DFT results

## AlN(0001):NH2(0.75 ML)+NH3(0.25 ML) on top Al atoms, recoil ejection of Al(NH3) from the surface, kick along the outward normal to the group Al(NH3) as a whole, which has 3 Al-N bonds to the surface and whose Al lies 2.54 Å below the highest atom, 1.00 nm² cell at 0 K, one trajectory after a recoil of 23.66 eV, the departing fragment being the kicked atoms with any ligands that hung on them, less any that have broken away
r2SCAN molecular dynamics results
greatest force pulling the departing fragment back: 6.89 eV/Å
rise of the departing fragment at the greatest force: 1.04 Å

## m-HfO2(-111) surface, modified from bare by replacing O with 2 Cl (0.8 nm⁻²), recoil ejection of Hf from the surface, kick along the outward normal to the Hf atom, which has 5 Hf-O and 2 Hf-Cl bonds to the surface and lies 1.77 Å below the highest atom, 1.31 nm² cell at 0 K, one trajectory after a recoil of 25.53 eV, the departing fragment being the kicked atoms with any ligands that hung on them, less any that have broken away
r2SCAN molecular dynamics results
greatest force pulling the departing fragment back: 8.71 eV/Å
rise of the departing fragment at the greatest force: 2.63 Å

## initially bare W(110), then modified (added O: 4.7 per nm²), recoil ejection of WO from the surface, kick along the outward normal to the group WO as a whole with ligands that it shared with its neighbours, which has 10 W-W, 1 W-O and 2 O-W bonds to the surface and whose W lies 1.15 Å below the highest atom, 0.85 nm² cell at 0 K, one trajectory after a recoil of 16.07 eV, the departing fragment being the kicked atoms with any ligands that hung on them, less any that have broken away
r2SCAN molecular dynamics results
greatest force pulling the departing fragment back: 6.01 eV/Å
rise of the departing fragment at the greatest force: 0.47 Å

## fluorinated α-Al2O3(0001), with 15.3 bridging F per nm², then modified (O replaced by 2 F: 4.4 per nm²), recoil ejection of AlF from the surface, kick along the outward normal to the group AlF as a whole with ligands that it shared with its neighbours, which has 5 Al-F and 1 F-Al bonds to the surface and whose Al lies 1.17 Å below the highest atom, 1.37 nm² cell at 0 K, one trajectory after a recoil of 10.09 eV, the departing fragment being the kicked atoms with any ligands that hung on them, less any that have broken away
r2SCAN molecular dynamics results
greatest force pulling the departing fragment back: 5.96 eV/Å
rise of the departing fragment at the greatest force: 0.53 Å